With mBJ, we obtain for Al₃PAs₂ [I-4m2] a m_h* (harmonic average over directions) of 0.344 m₀.
With TASK, we obtain for Cs₂SnTeO₆ [R3] (remark: doubtful) a m_h* (harmonic average over directions) of 7.923 m₀.
With SCAN+rVV10, we obtain for W₂SnS₃Se₃ [Cm] a m_h* (harmonic average over directions) of 0.817 m₀.
Calculations on Na₃InI₃Cl₃ [P1] with r2SCAN+D3(BJ)-ATM (remark: doubtful) yield a m_h* (harmonic average over directions) of 1.147 m₀.